1. Fe₃CrO₆ (I4̄m2): r²SCAN+U volume 11 Å³/atom